FeRu (space group P4/mmm), (110) surface, 7.3 Å film by PBEsol (remark: doubtful) -> D(E) averaged from about 0.2 eV below to about 0.2 eV above E_F 1.556 states/eV per atom
PtAuSn8 (space group C222, no. 21) by r2SCAN -> D(E) averaged from about 0.2 eV below to about 0.2 eV above E_F 0.347 states/eV per atom
Co2GaAl, (110) thin film, about 8 Å thick, with In for the outermost Al by PBEsol (remark: doubtful: the average over energy may be far from the value at the Fermi level itself, and can even change the other way) -> D(E) averaged from about 0.2 eV below to about 0.2 eV above E_F 0.798 states/eV per atom
CaN2 (space group I4/mmm), (100) surface, 5.3 Å film by PBEsol -> D(E) averaged from about 0.2 eV below to about 0.2 eV above E_F 0.609 states/eV per atom
NbS2 (space group P63/mmc), sheet, 2 layers by LDA+SOC -> D(E) averaged from about 0.2 eV below to about 0.2 eV above E_F 0.824 states/eV per atom
Co2NiSi6 (10-10) (space group P-3m1, no. 164), 13.0 Å film by PBEsol -> D(E) averaged from about 0.2 eV below to about 0.2 eV above E_F 0.371 states/eV per atom
Re2RuPtSi2 (100) (space group Pmn21, no. 31), 3.9 Å film by PBEsol -> D(E) averaged from about 0.2 eV below to about 0.2 eV above E_F 0.778 states/eV per atom
NiCu3 (space group Pmmm, no. 47) by LDA (remark: doubtful) -> D(E) averaged from about 0.2 eV below to about 0.2 eV above E_F 0.500 states/eV per atom
KNi2Se2 (100) (space group I4/mmm, no. 139), 5.8 Å film by WC -> D(E) averaged from about 0.2 eV below to about 0.2 eV above E_F 1.268 states/eV per atom
Co2PtAl (space group I4/mmm, no. 139) by LDA -> D(E) averaged from about 0.2 eV below to about 0.2 eV above E_F 1.086 states/eV per atom, ⟨v_F⟩ 2.481 10⁵ m/s, spin polarization near the Fermi level -57.45 %, maximum local spin moment 1.304 μB
hafnium digermanide (HfGe2) (space group Cmcm, no. 63), (001) face, 7.4 Å film by PBE -> D(E) averaged from about 0.2 eV below to about 0.2 eV above E_F 0.345 states/eV per atom
InLiO, (110) film, about 9 Å thick (on the ordered crystal's own axes) by PBEsol -> D(E) averaged from about 0.2 eV below to about 0.2 eV above E_F 0.164 states/eV per atom
HfZrC2 (space group P4/mmm), (110) surface, 4.7 Å film by PBE (remark: doubtful) -> D(E) averaged from about 0.2 eV below to about 0.2 eV above E_F 0.081 states/eV per atom
B1 zirconium nitride by PBEsol -> D(E) averaged from about 0.2 eV below to about 0.2 eV above E_F 0.326 states/eV per atom, ⟨v_F⟩ 10.38 10⁵ m/s
SrHg (110) (space group Pm-3m, no. 221), 8.5 Å film by PBEsol -> D(E) averaged from about 0.2 eV below to about 0.2 eV above E_F 0.894 states/eV per atom
Pd2GeSi (100) (space group Pmn21, no. 31), 5.2 Å film by PBEsol -> D(E) averaged from about 0.2 eV below to about 0.2 eV above E_F 0.394 states/eV per atom
CsCl-type IrAl (110), 12.7 Å film by r2SCAN -> D(E) averaged from about 0.2 eV below to about 0.2 eV above E_F 0.258 states/eV per atom
BaHfO2 (space group R3m) by PBEsol (remark: doubtful) -> D(E) averaged from about 0.2 eV below to about 0.2 eV above E_F 0.260 states/eV per atom
Heusler LiAg2Sn (110), 9.3 Å film by optB86b-vdW -> D(E) averaged from about 0.2 eV below to about 0.2 eV above E_F 0.289 states/eV per atom
FeB-type zirconium monogermanide (010), 7.9 Å film by AM05 -> D(E) averaged from about 0.2 eV below to about 0.2 eV above E_F 0.521 states/eV per atom
Mo2ReS3Se3 (space group Cm, no. 8), 2D slab, 2 layers by vdW-DF2 (remark: doubtful: the average over energy may be far from the value at the Fermi level itself, and can even change the other way) -> D(E) averaged from about 0.2 eV below to about 0.2 eV above E_F 0.571 states/eV per atom
MgAg (10-10) (space group R-3m, no. 166), 5.2 Å film by PBE (remark: doubtful) -> D(E) averaged from about 0.2 eV below to about 0.2 eV above E_F 0.418 states/eV per atom
Ag2In (11-20) (space group R-3m, no. 166), 7.8 Å film by r2SCAN -> D(E) averaged from about 0.2 eV below to about 0.2 eV above E_F 0.294 states/eV per atom
Ti2Ag, (001) film, about 12 Å thick, with Hf for the outermost Ti by r2SCAN -> D(E) averaged from about 0.2 eV below to about 0.2 eV above E_F 0.976 states/eV per atom
bcc chromium by AM05 (remark: doubtful) -> D(E) averaged from about 0.2 eV below to about 0.2 eV above E_F 0.716 states/eV per atom, ⟨v_F⟩ 5.190 10⁵ m/s
LaPt2Si2 (space group P4/nmm) by PBEsol -> D(E) averaged from about 0.2 eV below to about 0.2 eV above E_F 0.527 states/eV per atom
S phase (MgCuAl2) by LDA -> D(E) averaged from about 0.2 eV below to about 0.2 eV above E_F 0.272 states/eV per atom
RuPdSi4 (11-20) (space group R-3m, no. 166), 4.0 Å film by PBEsol -> D(E) averaged from about 0.2 eV below to about 0.2 eV above E_F 0.310 states/eV per atom
Li2Ag5 (100) (space group C2/m, no. 12), 9.7 Å film by PBE -> D(E) averaged from about 0.2 eV below to about 0.2 eV above E_F 0.308 states/eV per atom
TiVSi4 (space group F222, no. 22) by LDA -> D(E) averaged from about 0.2 eV below to about 0.2 eV above E_F 0.339 states/eV per atom
Cd (space group I4/mmm), (101) surface, 13.9 Å film by PBEsol -> D(E) averaged from about 0.2 eV below to about 0.2 eV above E_F 0.397 states/eV per atom
rock salt tantalum carbide (110) (space group Fm-3m, no. 225), 9.4 Å film by PBEsol -> D(E) averaged from about 0.2 eV below to about 0.2 eV above E_F 0.380 states/eV per atom